{"compound": "monoclinic HfO2", "space_group": "P2_1/c", "system": "pair made of substitutional lanthanum on the hafnium site and substitutional zirconium on the hafnium site, charge +2, spin 3/2, about C1 symmetry, nucleus: O with 1 O at 2.10 Å and 4 Hf at 2.20 to 2.45 Å, 8.04 Å from the atom with the most spin", "method": "r²SCAN on HSE06 geometries", "¹⁷O quadrupole coupling constant [MHz]": -6.48, "local spin population from Voronoi analysis [electrons]": 0.420}
{"compound": "hydroxylated m-ZrO2(-111) at a bridging OH coverage of 4.5 nm⁻²", "system": "surface Zr atom (bonded to 8 O; 1.9 Å below the adsorbate-free surface's top heavy atom) beside intact adsorbed Si(OEt)4, adsorption density 0.75 nm⁻²", "method": "PBEsol ΔSCF on r²SCAN+rVV10 geometries", "remark": "its lab check passed, but had no case like this; a bond of the surface opens; less sure for a transition metal in a compound", "XPS chemical shift of Zr 3d5/2 from the substrate component [eV]": 0.19}
{"compound": "bilayer of a-HfO2 on top of a-SiO2", "system": "interstitial H (charge +1; 0.1 Å into the amorphous SiO2 from the interface; nearest its centre are H at 0.0 Å, O at 1.0 Å and O at 1.6 Å) in a stack", "method": "PBEsol on HSE06 geometries", "remark": "atoms' shifts narrowly missed their lab check; one small model of the interface", "defect-induced ΔEB(O 1s) (initial state, one atom 3.5 Å from the defect center, lower of 2 distinct values there) [eV]": 0.25, "defect-induced initial-state O 1s binding-energy shift for one atom 3.5 Å from the defect center (higher-valued of 2 site types at that distance) [eV]": 0.57, "Si 2p ΔBE due to the defect (initial state, single atom, r = 3.6 Å from the defect centre) [eV]": 0.30}
{"compound": "clean rutile TiO2(110)", "system": "ordered monolayer of the phosphonic acid C6H6F9O3P (R-PO(OH)2 → RPO3H* + H*, R = 1H,1H,2H,2H-perfluorohexyl, H* on a surface anion), 2.61 molecules/nm², 1 per cell", "method": "optB88-vdW on rev-vdW-DF2 geometries", "remark": "this kind of calculation missed its lab check; sensitive to the slab's thickness; such changes were mostly too negative", "coating-induced vacuum level shift without band bending [eV]": 0.23}
{"compound": "In vacancy with 2 added H atoms near the amorphous Al2O3/bixbyite In2O3(001) interface", "system": "depth into In2O3 (bixbyite) from interface 1: 3.7 Å", "method": "HSE", "remark": "one site in one model; not checked against measurements", "binding energy (positive if bound) relative to 2 separate atoms of interstitial H 7.3 Å into the bixbyite In2O3 (Fermi level at the VBM of bixbyite In2O3) [eV]": 0.50, "binding energy (positive if bound) relative to 2 separate atoms of interstitial H 7.3 Å into the bixbyite In2O3 (Fermi level at mid-gap of bixbyite In2O3) [eV]": 2.29, "binding energy (positive if bound) relative to 2 separate atoms of interstitial H 7.3 Å into the bixbyite In2O3 (Fermi level at the CBM of bixbyite In2O3) [eV]": 3.84}
{"compound": "amorphous Ga-Zn mixed oxide with a molar Ga-to-Zn ratio of 1:5", "system": "O atom (bonded to 3 Zn; 2.81 Å from the defect) at an O vacancy holding two H (charge +2; as one H on metal and a hydroxyl; the missing O was bonded to 1 Ga and 3 Zn; nearest metals Ga at 1.8 Å, Zn at 1.9 Å, Zn at 2.5 Å, Ga at 3.2 Å and Zn at 3.2 Å)", "method": "r²SCAN", "remark": "not checked against measurements; a learned potential made the glass; without the cell's charged background, about 0.2 eV higher per unit of positive charge; with the core hole its sign may differ", "initial-state chemical shift of the O 1s binding energy from its mean in the defect-free film [eV]": -0.13, "initial-state O 1s core-level binding energy shift relative to the same atom in the defect-free structure [eV]": 0.06}
{"compound": "trivalent silicon center (nearest neighbors: two Si, one O) near the interface in HfO2/Si(001) with an interfacial layer of nitrided SiO2", "system": "0.4 Å into the Si from interface 4, the lower (001) face of Si against SiO2, total charge 0, reaction: Si• + H2 → Si-H + H", "method": "r²SCAN+rVV10", "remark": "one path at one site in one model; the same calculation in HSE06 missed its lab check", "ΔE of reaction, isolated reactants to isolated products [eV]": 0.99}
{"compound": "F-43m BP host with magnesium incorporated at 1.56% of the boron lattice positions (6.7×10²⁰ cm⁻³)", "system": "periodic neutral impurities, r2SCAN lattice of the undoped host, spin-orbit coupling neglected", "method": "r²SCAN", "remark": "not checked against measurements; its carriers are neither clearly free nor bound; the valence band edge is ill-defined", "theoretical mean energy of the in-gap impurity band above the valence band maximum [eV]": 0.10, "theoretical offset from the valence band maximum to the bottom of the in-gap dopant band [eV]": -0.01, "theoretical maximum energy of the in-gap impurity band (IB), referenced to Ev [eV]": 0.26, "electron filling of the in-gap dopant band [%]": 63, "percentage magnesium character of the dopant-induced band in the gap [%]": 3, "projection of the in-gap impurity band onto the atoms adjacent to Mg [%]": 27}
{"compound": "oxidation of the Ge–Ge bond in the germanium cluster model GeHF2–GeH3 by HO2⁻ in aqueous solution", "system": "microsolvated by 3 additional H2O, etchant at 1 M, multistep oxidative route, not the lowest identified", "method": "LC-ωPBE-D3(BJ)/SMD//B3LYP-D4", "remark": "this method missed its lab check; rough, as a constrained structure stands in for a saddle; ωB97M-V's barriers for Ge and SiGe are far above those from measured etch rates", "activation free energy at 25 °C (largest rise from the reactants or any earlier minimum) [kJ mol⁻¹]": 150.0}
{"compound": "bare Pt(111)", "system": "ordered monolayer of the sulfonic acid C10H5F17O3S (R-SO3H → RSO3* + ½ H2, R = 1H,1H,2H,2H-perfluorodecyl), 3.75 molecules per nm², 1 per cell", "method": "rev-vdW-DF2", "remark": "this kind of calculation missed its lab check; includes a rearrangement of the surface", "z_max(molecules) − z_max(uncoated surface), excluding H atoms [angstrom]": 15.3}
{"compound": "bare tetragonal SrTiO3(001), SrO-ended", "system": "ordered monolayer of the phosphonic acid C8H19O3P (R-PO(OH)2 → RPO3H* + H*, R = octyl, H* on a surface anion)", "method": "BEEF-vdW on rev-vdW-DF2 geometries", "remark": "this kind of calculation missed its lab check; at one density or more, protons moved, so the layer isn't quite the equation's product; at one density or more, includes a rearrangement of the surface", "most stable coverage by energy per molecule (among 2.2, 3.3 and 4.95) [molecules/nm²]": 2.20}
{"compound": "elementary reaction TiCl4(ads) + SiI3(ads) → TiCl3(ads) + SiClI3(ads) on the Si/Ti-terminated (131) surface of C54-TiSi2 in the a < b < c setting", "method": "r²SCAN+rVV10//rev-vdW-DF2", "remark": "the same calculation in rev-vdW-DF2 missed its lab check; the saddle has no imaginary mode on a rigid slab; close to its periodic image, so may depend on the cell's size; a much lower path may exist; a reactant or product has no intact minimum; further bonds break past the saddle", "reaction barrier referenced to the separately adsorbed reactants [eV]": 1.70}
{"compound": "amorphous In-Zn mixed oxide with a molar In-to-Zn ratio of 2:1", "system": "Zn atom (bonded to 4 O; 3.63 Å from the defect) at interstitial H (charge -1; as H on metal; nearest metals In at 1.8 Å, In at 1.9 Å, Zn at 2.9 Å, In at 3.0 Å and In at 3.2 Å)", "method": "HSE06 on r²SCAN geometries", "remark": "such values missed their lab check; a learned potential made the glass; usually not the lowest form at this charge", "⁶⁷Zn C_Q [MHz]": 19.8}
{"compound": "amorphous In-Ga-Zn oxide (In:Ga:Zn = 2:1:1)", "system": "In atom (bonded to 6 O; 3.93 Å from the defect) at an O vacancy (charge +2; the missing O was bonded to 2 In and 1 Ga; nearest metals In at 2.0 Å, In at 2.3 Å, Ga at 2.5 Å, In at 3.1 Å and In at 3.4 Å)", "method": "r²SCAN", "remark": "not checked against measurements; a learned potential made the glass; includes a lasting rearrangement of the glass; without the cell's charged background, about 0.2 eV higher per unit of positive charge; with the core hole its sign may differ", "initial-state chemical shift of the In 1s binding energy from its mean in the defect-free film [eV]": 0.10, "initial-state In 1s core-level binding energy shift relative to the same atom in the defect-free structure [eV]": -0.12}
{"compound": "gaseous CoMe(CO)4", "system": "name: tetracarbonyl(methyl)cobalt", "method": "G0W0@ωB97X-D3(BJ)//ωB97X-D3(BJ)", "remark": "not checked against measurements", "EB of occupied level 7 (numbered from the HOMO, degenerate levels grouped) [eV]": 16.0, "EB of occupied level 8 (numbered from the HOMO, degenerate levels grouped) [eV]": 16.6, "EB of occupied level 9 (numbered from the HOMO, degenerate levels grouped) [eV]": 17.0, "EB of occupied level 10 (numbered from the HOMO, degenerate levels grouped) [eV]": 19.1, "EB of occupied level 11 (numbered from the HOMO, degenerate levels grouped) [eV]": 19.7, "EB of occupied level 12 (numbered from the HOMO, degenerate levels grouped) [eV]": 22.0}
{"compound": "SiH3(NiPr2) adsorbed on bare Pd(111)", "system": "coverage 0.95 per nm², intact", "method": "r²SCAN+rVV10", "remark": "at best metastable, as a reacted form is lower in r2SCAN+rVV10", "shortest bond from adsorbate H to surface Pd [angstrom]": 2.22, "largest Δr(C–H) upon adsorption [angstrom]": 0.017, "largest Δr(Si–H) upon adsorption [angstrom]": -0.011}
{"compound": "gaseous TiCp(NH2)2", "system": "name: diamido(cyclopentadienyl)titanium", "method": "binary-encounter-Bethe (BEB) theory on G0W0 levels//ωB97X-D3(BJ)", "remark": "not checked against measurements", "maximum total EI cross section [Å²]": 22.5, "E(σ_max) for electron-impact ionization [eV]": 73}
{"compound": "H-covered AlN(000-1)", "system": "reaction CH3(g) + H* → CH4(g) (abstraction by a radical) at a surface N atom, H atop 3 of 4 outermost atoms, 1.00 nm² lateral cell", "method": "r²SCAN+rVV10", "remark": "this method missed its lab check on barriers", "barrier height ΔE‡ referenced to the adsorbed reactant state [eV]": 0.48, "energy of the activated complex with the isolated reactants taken as zero [eV]": 0.27, "reverse activation energy relative to the adsorbed products [eV]": 0.41}
{"compound": "polar Pca2₁ phase of HfO2 with 6.25 cat.% Al and 3.12 cat.% Mo", "system": "0 GPa, Hf29Al2MoO64 quasirandom supercell, single configuration", "method": "r²SCAN+rVV10", "mean Born dynamical charge of Al [e]": 3.45, "mean Born dynamical charge of Hf [e]": 5.20, "mean Born dynamical charge of Mo [e]": 6.38, "mean Born dynamical charge of O [e]": -2.57}
{"compound": "amorphous Ga-Zn mixed oxide with a molar Ga-to-Zn ratio of 2:1", "system": "O atom (neighbours Zn at 1.96 Å (which has 5 O), Zn at 1.98 Å (5 O), Ga at 2.00 Å (4 O), Zn at 2.02 Å (4 O)), pristine structure from quench run 2, 1 eV line broadening, absolute energy scale set by the measured peak of ZnO", "method": "r²SCAN with a full core hole", "remark": "such values missed their lab check; a learned potential made the glass", "oxygen K-edge XAS onset (0.25 Mb cross-section threshold) [eV]": 532.19, "O K-edge XAS centroid (528–548 eV) [eV]": 538.86, "O K-edge XANES peak energy (peak 1 of 3) [eV]": 535.8, "absorption peak position E_peak at the O K edge (peak 2 of 3) [eV]": 539.2, "position of the 3rd of 3 oxygen K-edge X-ray absorption peaks [eV]": 546.3}
{"compound": "α-cristobalite SiO2(101) at a hydroxyl coverage of 4.9 nm⁻² (one OH per silanol Si)", "system": "reaction O-Ti(C5H5)(NMe2)2* + H2O → O-Ti(C5H5)(NMe2)(OH)* + HNMe2 (co-reactant's ligand exchange; following O-H* + TiCp(NMe2)3 → O-Ti(C5H5)(NMe2)2* + HNMe2; the grafted Ti is bonded to one O of the surface), periodic cell with a 1.63 nm² cross section", "method": "transition-state theory on HSE06-D3(BJ)//r²SCAN+rVV10", "remark": "r2SCAN+rVV10 missed its lab check on barriers; a higher saddle may lie on the way; a lower path may exist", "base-10 logarithm of the forward reaction rate constant (s⁻¹) from the adsorbed complex at 300 °C": 4.8, "base-10 logarithm of the forward reaction rate constant (s⁻¹) from the adsorbed complex at 400 °C": 6.0}
{"compound": "amorphous In-Ga oxide (In:Ga = 3:1)", "system": "O atom (bonded to 4 In at 2.13 to 2.42 Å), defect-free, quenched sample 7", "method": "LAK on r²SCAN geometries", "remark": "such values missed their lab check; a learned potential made the glass", "NQCC C_Q for ¹⁷O [MHz]": 2.23}
{"compound": "a shorted capacitor of polar (Pca21) ZrO2 (001) between O-ended RuO2(100) electrodes", "system": "8 cation planes thick, rutile RuO2 strained to fit the film, abrupt single-domain model, polarization counted from cubic fluorite, polarized from bottom to top, with one O moved from the film's outermost layer into the electrode at the top interface, one per 80 Å², neutral cell, planes counted from the interface that the polarization points away from", "method": "r²SCAN+rVV10", "remark": "not checked against measurements; an electrode reconstructed; the film's middle turned into the tetragonal phase", "DOS at the Fermi level in cation layer 7 [per eV per cation]": 0.0017, "DOS at the Fermi level in cation layer 8 [per eV per cation]": 0.033}
{"compound": "IrO2", "space_group": "P4_2/mnm", "system": "rutile type, shear system (001)[010], other stress components held at zero", "method": "RPBE", "remark": "not checked against measurements; the crystal gives way abruptly", "shear strain (engineering) at peak stress [%]": 37.6}
{"compound": "amorphous In-Ga oxide (In:Ga = 1:1)", "system": "O atom (bonded to 3 Ga; to 1 In and 3 Ga without the defect; 1.82 Å from the defect) at an O vacancy (charge +2; the missing O was bonded to 2 In and 2 Ga; nearest metals Ga at 2.0 Å, Ga at 2.1 Å, In at 2.4 Å, In at 2.5 Å and Ga at 3.2 Å)", "method": "HSE06 on r²SCAN geometries", "remark": "such values missed their lab check; a learned potential made the glass", "NQCC C_Q for ¹⁷O [MHz]": -5.34}
{"compound": "3C-SiC", "space_group": "F-43m", "system": "substitutional sulfur on the carbon site, net charge +1, 1 unpaired e⁻, 1E20 defects/cc, free-carrier scattering omitted", "method": "HSE06 (partly with r²SCAN force constants) + T-matrix and Boltzmann transport", "remark": "the same calculation in r2SCAN missed its lab check on dopants that give free carriers; leaves out scattering by the defect's spin or reorientation", "avg. phonon-defect scattering rate (ΔM only, f = 2 THz) [ns⁻¹]": 0.035, "avg. phonon-defect scattering rate (ΔM only, f = 3 THz) [ns⁻¹]": 0.19, "avg. phonon-defect scattering rate (ΔM only, f = 4 THz) [ns⁻¹]": 0.72, "avg. phonon-defect scattering rate (ΔM only, f = 6 THz) [ns⁻¹]": 5.8, "avg. phonon-defect scattering rate (ΔM only, f = 8 THz) [ns⁻¹]": 30, "avg. phonon-defect scattering rate (ΔM only, f = 12 THz) [ns⁻¹]": 17}
{"compound": "amorphous In-Zn mixed oxide with a molar In-to-Zn ratio of 1:5", "system": "O atom (bonded to 1 In and 3 Zn; 2.62 Å from the defect) (the lower in shift of 2 such) at an O vacancy with one H 2.7 Å away (charge -1; as H on metal; the missing O was bonded to 4 Zn; the metals nearest to the vacant site are Zn at 1.6 Å, Zn at 1.7 Å, Zn at 1.7 Å, Zn at 2.8 Å and Zn at 3.1 Å)", "method": "r²SCAN", "remark": "not checked against measurements; a learned potential made the glass; metals trap two of the electrons, and in HSE06 such forms are almost never as stable as charge +1; without the cell's charged background, about 0.2 eV higher per unit of positive charge; with the core hole its sign may differ", "initial-state chemical shift of the O 1s binding energy from its mean in the defect-free film [eV]": -0.30, "initial-state O 1s core-level binding energy shift relative to the same atom in the defect-free structure [eV]": -0.44}
{"compound": "clean (110) surface of GaAs", "system": "surface As atom (bonded to 3 Ga, and to Ru of the adsorbate; 0.1 Å below the adsorbate-free surface's top heavy atom) beside intact adsorbed RuO4, adsorption density 0.74 nm⁻²", "method": "PBEsol ΔSCF on r²SCAN+rVV10 geometries", "remark": "its lab check passed, but had no case like this; partly dissociated, with a bond stretched by over 18%; its calibration, in a metal, may not carry over; a bond of the surface opens", "As 3d5/2 core ionization energy (relative to the vacuum level of the surface with no adsorbate, calibrated using one experimental peak) [eV]": 46.21}
{"compound": "excess hydrogen atom in a-Ru72B28", "system": "single cell, most stable site, neighbours Ru 1.88, 1.91, 1.91, 1.97, 2.29 Å", "method": "r²SCAN", "remark": "a learned potential made the glass", "lowest of the three local vibrational mode (LVM) frequencies of H in the frozen host [cm^-1]": 661, "frequency of the second-lowest of the three hydrogen vibrational modes with the host held fixed [cm^-1]": 773, "highest of the three H vibrational frequencies with host atoms fixed [cm^-1]": 907}
{"compound": "the aqueous cleavage of the Si-H bond of SiH(SiH3)(OH)-H (a cluster model of silicon) by HF", "system": "3 further explicit waters, etchant at 1 mol/L, associative path", "method": "DLPNO-CCSD(T)/CBS//B3LYP-D4 plus ωB97M-V/SMD solvation", "remark": "this method missed its lab check", "activation free energy at 25 °C (largest rise from the reactants or any earlier minimum) [kJ mol⁻¹]": 73.2, "log10(k_Eyring/s⁻¹) per bond at 25 °C with 1 mol/L etchant": 0.0}
{"compound": "pristine rutile SnO2(110)", "system": "etch step F2(g) → F (on 1 O) + F (on 1 Sn) (F2 breaking its F-F bond), periodic slab with a lateral area of 1.29 nm²", "method": "rev-vdW-DF2//r²SCAN+rVV10", "remark": "not checked against measurements; sensitive to the slab's thickness", "reaction energy ΔEr (product relative to isolated reactants) [eV]": -2.64}
{"compound": "COOH adsorbed on Mo(321) precovered with 9.0 CO per nm²", "system": "1.11 nm² cell", "method": "rev-vdW-DF2", "remark": "the layer rearranges into a higher form than its reference, and a lower one may exist; the layer has a lower arrangement that the search missed; the search may have missed a lower arrangement of the layer", "net adsorbate charge (Bader partitioning of the electron density) [e]": -0.58, "adsorbate-induced work function change [eV]": 0.06, "highest harmonic wavenumber of the adsorbate [cm^-1]": 3168}